First-principles data

cubic TaIr₇ in No. 225 by SevenNet-0 (machine-learned potential) (remark: without LO-TO splitting) → highest zone-center phonon 131 cm⁻¹
tetragonal Cs₂ZnF₅ in No. 123, ε_biax = +2% in the (001) plane by MACE-MPA-0 (machine-learned potential) → energy relative to the unstrained cell 2.192 meV/atom, mean in-plane stress, positive in tension 0.697 GPa
monoclinic InGa₂BSb₃P in No. 8 by PET-OMat-S (machine-learned potential) → volume 26.1 Å³ per atom
Ga2GeTe in I-42d, +2% biaxial strain in the (001) plane by GGA-PBEsol (remark: without LO-TO splitting) → highest zone-center phonon 277 cm⁻¹
hexagonal Zr₅TaC₂N₄ in No. 187 by GGA-PBEsol → lowest optical phonon at the zone centre (negative if imaginary) 74.67 cm⁻¹, resistivity from phonons at 300 K (in the basal plane) 26.83 μΩ cm, resistivity from phonons at 300 K (along c) 19.97 μΩ cm, electron-phonon coupling constant λ 0.346, electrons' mean free path at 300 K 9.493 nm
CaPbCdO2Cl2 in Cm by r²SCAN → mean distance from Cl to its 3 nearest neighbours 2.907 Å
tetragonal Sc₂HfPd in No. 123 by GGA-PBEsol → elastic constant C13 76.77 GPa, elastic constant C33 119.9 GPa, elastic constant C44 56.73 GPa, Drude plasma energy (mean over directions) 4.454 eV, Drude plasma energy (in the basal plane) 4.969 eV, Drude plasma energy (along c) 3.181 eV
tetragonal LaAu₂Cu₂ in No. 139 by GGA-PBEsol → density 11.42 g/cm³, mean distance to the nearest neighbour 2.682 Å, lattice constant a 4.024 Å, lattice constant c 11.85 Å, mean distance from the Cu site to its 8 nearest neighbours 2.704 Å
antiperovskite Ca3SnO in Pm-3m, +0.75% biaxial strain in the (111) plane by vdW-DF2 → energy relative to the unstrained cell 0.961 meV/atom, mean in-plane stress, positive in tension 0.931 GPa
HfSi2 in P6222 by RPA@r²SCAN → formation energy -0.40 eV per atom
triclinic PdV₂O₆ in No. 2, lattice fixed to that of CuV₂O₆ by TPSSh → calculated band gap 1.83 eV
Ba2O8I3Br in C2 by SOGGA → hole mass (harmonic mean over directions) 1.322 m_e
cubic HfAuCu₄ in No. 216 by r²SCAN → volume 13.6 Å³ per atom
monoclinic Cd₆Te₅Se in No. 8 by SCAN+rVV10 → hole mass (harmonic mean over directions) 0.190 m_e
rhombohedral Al₂GaAs₃ in No. 146 by GGA-PBEsol → volume 22.8 Å³ per atom
cubic ordered Cs₀.₇₅Li₀.₂₅Br in No. 221 by GGA-PBEsol (remark: doubtful: the cell and its end members may not have kept one structure) → energy of mixing from LiBr and CsBr in the Fm-3m structure 154.2 meV/atom
tetragonal TaMnIr₂ in No. 123 by HSEsol (remark: doubtful: it relaxed to a cell whose proportions differ from the given one's by over 8%) → magnetic moment 0.99 μB per atom
TiWB in Cmcm by r²SCAN → electron-phonon coupling constant λ 0.287, electrons' mean free path at 300 K 9.787 nm
rhombohedral PdSnSe₂ in No. 166 by GGA-PBEsol → lowest optical phonon at the zone centre (negative if imaginary) 89.27 cm⁻¹, resistivity from phonons at 300 K (in the basal plane) 25.61 μΩ cm, resistivity from phonons at 300 K (along c) 24.44 μΩ cm, electron-phonon coupling constant λ 0.892, electrons' mean free path at 300 K 4.030 nm
hexagonal NbAuAl in No. 194 by GGA-PBEsol → resistivity times mean free path, ρλ (in the basal plane) 17.73 10⁻¹⁶ Ω m², resistivity times mean free path, ρλ (along c) 12.46 10⁻¹⁶ Ω m², Poisson's ratio (Hill average) 0.305, longitudinal speed of sound in a polycrystal 5.075 km/s, transverse speed of sound in a polycrystal 2.687 km/s, elastic Debye temperature 351.8 K
Cd3S2Te in I-4m2 by revPBE0 → calculated band gap 2.11 eV
rhombohedral Sc₂YAl₂N₅ in No. 160 by SOGGA → formation energy -1.59 eV per atom
hexagonal ScNiGa in No. 194 by LDA → density of states within about 0.2 eV of the Fermi level 0.525 states/eV per atom
scheelite strontium tungsten oxide, under uniaxial strain of +0.75% in the [110] direction by r²SCAN → static dielectric constant 8.7; vs lab value: unstrained SrWO4 (I41/a): static permittivity 7.9 (ceramic, microwave frequency)